Task: estimate the r2SCAN ΔSCF on r2SCAN+rVV10 geometries result for an F atom (bonded to Hf of the surface) of reacted MoF6 (split into F4Mo (on Hf and O) and 2 × F (on Hf)) on clean (001)-oriented monoclinic HfO$_2$ surface (coverage = 0.95/nm2) (remark: its lab check passed, but had no case like this; the surface is metastable, as it has a lower form; other products may be lower).
Answer: F 1s BE (vs. E$_{vac}$ of the adsorbate-free surface, one-point calibration to experiment) 689.72 eV

Q: What does r2SCAN ΔSCF on r2SCAN+rVV10 geometries give for an F atom (bonded to C; one of 2 alike) of intact adsorbed CHF3 on bare cubic TaN(100), distorted (coverage 0.65 per nm²) (remark: its lab check passed, but had no case like this; the thin slab distorts; the surface is metastable, as it has a lower form; the slab is probably too thin, so it may be 0.4 eV off; the hole is probably overscreened in this small cell)?
A: The F 1s binding energy (referenced to the Fermi level, calibrated to one measured line) is 690.05 eV.

Q: What does HSE06 ΔSCF on r2SCAN+rVV10 geometries give for an F atom (in ClF, which has no bond to the surface; bonded to Cl) of reacted ClF3 (split into ClF (with no bond to the surface), CH3F (with CH3 from the slab, with no bond to the surface) and F (on Si)) on CH$_3$-terminated Si(111) (one CH$_3$ per surface Si atom) (coverage = 0.87/nm2) (remark: other products may be lower; less sure, as electrons probably drifted into a level that the hole pulls down; a charge-transfer final state, so the main line may lie higher)?
A: The F 1s BE (vs. E$_{vac}$ of the adsorbate-free surface, one-point calibration to experiment) is 689.23 eV.

Task: estimate the r2SCAN ΔSCF on r2SCAN+rVV10 geometries result for an F atom (in F5W; bonded to W; F-W 1.89 Å) of the adsorbed product of the step WF6 → WF5* + F* on pristine InAs (110) facet (coverage = 0.64/nm2) (remark: its lab check passed, but had no case like this; the product may have lower forms; less sure, as electrons probably drifted into a level that the hole pulls down).
Answer: F 1s BE (vs. E$_{vac}$ of the adsorbate-free surface, one-point calibration to experiment) 689.08 eV